At the PBE level, HfTaC₂ (P-4m2) (ε_biax = -1% in the (100) plane) shows a computed band gap of 0.00 eV.